crystal & case & functional & remark & isotropic part of the ¹¹⁵In hyperfine tensor [MHz] & smallest-magnitude principal value of the ¹¹⁵In hyperfine tensor [MHz] & second-strongest principal hyperfine coupling to the indium-115 nucleus [MHz] & ¹¹⁵In HFCC (largest-magnitude principal component) [MHz] \\
\hline
amorphous form of InGaZnO$_4$ & In atom (neighbours O at 2.07, 2.13, 2.14, 2.17 and 2.34 Å; nearest metal Ga at 3.28 Å; 5.01 Å from the defect) at an O vacancy (charge +1; the missing O was bonded to 1 In and 3 Zn; nearest metals Zn at 1.9 Å, Zn at 2.1 Å, In at 2.1 Å, Zn at 2.5 Å and Ga at 3.3 Å) & LAK on r2SCAN geometries & not checked against measurements; a learned potential made the glass; it may ionize in a larger cell; the isotropic part lacks core polarization; this form is never the stable one in HSE06 & 132 & 129 & 130 & 135 \\